zinc silicate-V (space group #74), copper at the zinc position (Cu_Zn) (site 2 of 3), 1 in 8 / r2SCAN+rVV10 / net spin magnetic moment per cell 1 μ_B / max. atomic spin moment m_s 0.701 μ_B
Au2Pt (space group #164), (10-10) face, 12.2 Å film / LDA (remark: doubtful: it includes the strain energy of another functional's geometry) / surface energy per unit area 1.76 J/m^2
Pt2SnZrS8 (space group #156) / HSE06 / calculated widest gap in the density of states around E_F 0.828 eV / calculated energy separation between the highest filled and lowest empty states 0.828 eV
Al2Rh4FeMg (space group #123) / PBEsol / cell length a 4.225 Å / unit-cell edge length c 5.990 Å
Zn2OSe (space group I-42d), (110) surface, 7.2 Å film / r2SCAN / surface energy per unit area 0.58 J/m^2
Ni2SnSe3 (space group #164) / r2SCAN / density of states N(E) averaged over approximately E_F ± 0.4 eV 0.539 states/eV per atom / shear modulus (VRH average) 27.60 GPa / E_VRH 72.23 GPa / single-crystal elastic constant C11 116.6 GPa / single-crystal elastic constant C12 50.94 GPa / single-crystal elastic constant C13 44.17 GPa
La8SiBi5 (space group #82), neutral silicon on the bismuth site (Si_Bi) (site 2 of 2), 28-atom cell, from the pure elements / SevenNet-0 (machine-learned potential) / defect formation energy 0.63 eV
Zn3MgSe2Te2 (space group #8) / PET-MAD-S 1.6 (machine-learned potential) / formation energy -0.81 eV/atom
Al3Ir (space group #136), (100) face, 6.5 Å film / r2SCAN / density of states N(E) averaged over approximately E_F ± 0.2 eV 0.395 states/eV per atom
Ga4Nb5 (space group #193) / r2SCAN+SOC / density of states N(E) averaged over approximately E_F ± 0.4 eV 0.448 states/eV per atom
RhWTi2 (space group #123) / PET-OMat-S (machine-learned potential) / frequency of the lowest Γ-point optical mode (negative values denote imaginary frequencies) 129.3 cm⁻¹
RhHfAs (space group #62), (010) face, 7.8 Å film / r2SCAN / mean nearest-neighbor separation 2.527 Å / film thickness t from the outermost nuclear positions 6.481 Å / shortest interatomic distance 2.399 Å
ReNb3Se8 (space group #8), 2D sheet, 1 layer / r2SCAN+D3(BJ) / CBM depth below vacuum 5.33 eV
Nb3Ta4N7 (space group #187) / PBEsol / calculated energy separation between the highest filled and lowest empty states 0.000 eV
Ru2Ni3Al5 (space group Cmmm) / HISS / density of states N(E) averaged over approximately E_F ± 0.2 eV 0.305 states/eV per atom
hcp Au (space group P63/mmc), (11-20) surface, 8.6 Å film / EAM (force field) / surface energy per unit area 0.96 J/m^2; vs measured: Au (Fm-3m): mean surface energy = 1.4 J/m² (solid-vapor)
Ga2CuPt4La (space group #166), zinc at the gallium position (Zn_Ga), 25% Zn / HSE06 / density of states N(E) averaged over approximately E_F ± 0.4 eV 0.347 states/eV per atom
Al6PtNi3Ru2 (space group #123), iron at the ruthenium position (Fe_Ru), 1 in 8 / HSE06 / density of states N(E) averaged over approximately E_F ± 0.4 eV 0.242 states/eV per atom
AuBa2Si (space group #160), (11-20) face, 4.4 Å film / PBEsol / E_vac − E_F 2.56 eV
Cd2EuSb2 (space group #164), (0001) face, 7.4 Å film / PBEsol / near-E_F spin polarization 94.53 % / max. atomic spin moment m_s 6.897 μ_B
Ag4HgGe2S7 (space group Cc), Zn substituting for Ag (site 4 of 4), 1 in 8 / HSE06 (remark: doubtful: it includes the strain energy of another functional's geometry) / substitution energy E_sub 0.05 eV
Ca6O5F (space group #12), (010) face, 5.1 Å film / HISS / density of states N(E) averaged over approximately E_F ± 0.2 eV 0.275 states/eV per atom
HfSTe, Br substituting for S in a sheet, 12.5% Br / r2SCAN / density of states N(E) averaged over approximately E_F ± 0.4 eV 0.270 states/eV per atom
RhMg2Sr (space group #63), indium at the magnesium position (In_Mg), 1 in 16 / r2SCAN+SOC / density of states N(E) averaged over approximately E_F ± 0.4 eV 0.499 states/eV per atom
MgScTiS4 (space group Imma) / HSE06 / density of states N(E) averaged over approximately E_F ± 0.4 eV 0.003 states/eV per atom / max. atomic spin moment m_s 0.873 μ_B
Cu8As (space group I4/mmm) / r2SCAN / density of states N(E) averaged over approximately E_F ± 0.2 eV 0.308 states/eV per atom
TiZr3Mg4O12 (space group #2) / PBEsol (remark: doubtful) / electron effective mass m* 1.22 mₑ
MnMg2Se3 (space group #44) / PET-OMat-S+D3(BJ) (machine-learned potential) (remark: not the ground state) / frequency of the lowest Γ-point optical mode (negative values denote imaginary frequencies) 55.71 cm⁻¹
TaSrNO2 (space group #108) / MS-B86bl / electron effective mass m* 0.54 mₑ
Nb2Mo3 (space group C2/m), (100) surface, 12.9 Å film / PBEsol / density of states N(E) averaged over approximately E_F ± 0.2 eV 0.678 states/eV per atom
NiPd2Co2Fe5 (space group #123) / PBEsol / cell length a 2.649 Å / unit-cell edge length c 16.88 Å
zircon-type LuVO4 (space group I41/amd), Fe substituting for V, 1 in 6 / HSE06 (remark: doubtful: two programs disagree under PBEsol) / substitution energy E_sub 6.72 eV